Computed values

Calculations on InTl2NaCl6 [P21/c] with r²SCAN+rVV10 shifted to the HSE06 gap yield a photon energy at which the direct absorption coefficient reaches 1 μm⁻¹ of 4.64 eV, a calculated absorption onset energy minus bandgap of 0.44 eV, a photon energy at which the direct absorption coefficient reaches 10 μm⁻¹ of 5.61 eV, a linear absorption coefficient (direct transitions, 589 nm) of 0.00 per μm and an ideal PCE at 0.5 μm absorber thickness (direct transitions only) of 0.0 %.

With HSE, we obtain for SrGaO4B [Pbam] a calculated direct band gap of 5.60 eV and a calculated E_g^SOC of 5.60 eV.

With r²SCAN, we obtain for AuCuTaTi [P4mm] a color coordinate L* of 80, an a* of -3, a b* coordinate in CIELAB colour space of 2 and a CIELAB chroma C* of 4.

Calculations on MnV2S4 [C2/m] with r²SCAN yield an effective hole mass along a direction tilted 12° from the normal to the a–b plane of 0.62 m_0, a m_h* (∥ b) of 1.4 m_0 and a hole effective mass m_h* at 12° from [100] of 1.6 m_0.

Calculations on Ga2Co3Pr [P6/mmm] with r²SCAN yield a volume of 15.5 A^3/atom.

Calculations on Al5Ir2Ba [Immm] with r²SCAN yield a G of 42.7 GPa, a modulus of elasticity in tension of 99.8 GPa, a lateral contraction ratio ν of 0.17, a calculated density of 6.51 g/cm^3, a bulk modulus −V(∂P/∂V) of 45.2 GPa and a universal anisotropy index A^U of 1.5.

With r²SCAN, we obtain for TaLiTeO6 [R3] a r2SCAN gap without SOC of 3.24 eV.

Calculations on Co5Li7O12 [P-1] with HSE yield a calculated energy gap of 2.46 eV.

Calculations on Ga5Pd2Mg4 [P2/m] with r²SCAN yield a Bader volume averaged over Mg sites of 6.2 Å³, a Bader volume averaged over Pd sites of 24.9 Å³ and a Bader volume averaged over Ga sites of 23.6 Å³.

Calculations on TaLiSeS [P63mc] with r²SCAN shifted to the HSE06 gap yield an ordinary refractive index at 589 nm of 4.96 and a refractive index n_c at 589 nm of 3.18.

Calculations on YbAu [Pm-3m] with r²SCAN yield a DOS at the Fermi level (SOC included) of 1.90 per eV per atom.

With r²SCAN+U+rVV10, we obtain for CuMn3Cl8 [C2/m] a total magnetic moment per atom of 0.00 μB/atom.

Calculations on RbBC4N4 [I41/a] with r²SCAN yield a principal component of the electric field gradient at the rubidium site of -1.50 ×10²¹ V/m², an EFG asymmetry parameter η at the Rb site of 0.00, an abs(C_Q) for Rb of 4.85 MHz, a max. NQR freq. (Rb) of 2.43 MHz, a principal component of the electric field gradient at the boron site of 0.02 ×10²¹ V/m² and an EFG asymmetry parameter η at the B site of 0.00.

Calculations on Ga3CuIr4Y2 [P-4m2] with r²SCAN yield a Ga 4s orbital occupancy per atom of 1.2, a mean energy of the filled gallium 4s states measured from the Fermi level of -7.34 eV, a Ga 4p orbital occupancy per atom of 2.3 and a mean energy of the filled gallium 4p states measured from the Fermi level of -3.57 eV.

Calculations on ordered Cd0.5Zn0.5Te0.25Se0.75 [C2] with r²SCAN+rVV10 yield a G of 20.2 GPa, a modulus of elasticity in tension of 54.2 GPa, a lateral contraction ratio ν of 0.34, a calculated density of 5.62 g/cm^3, a bulk modulus −V(∂P/∂V) of 56.8 GPa and a universal anisotropy index A^U of 0.97.

With r²SCAN, we obtain for TiTe [Pnma] a Fermi-level DOS projected onto Ti 3d orbitals (per eV per Ti atom) of 0.96, a Fermi-level DOS projected onto Te 5s orbitals (per eV per Te atom) of 0.004 and a Fermi-level DOS projected onto Te 5p orbitals (per eV per Te atom) of 0.086.